GGA-PBEsol predicts that an ultrathin sheet of germanium selenide (under an in-plane biaxial strain of +1.6%) has a mean distance to the nearest neighbour of 2.499 Å, a height between the outermost atoms of 2.608 Å, a shortest distance from Se to its first shell of neighbours of 2.499 Å and a longest distance from Se to its first shell of neighbours of 2.676 Å.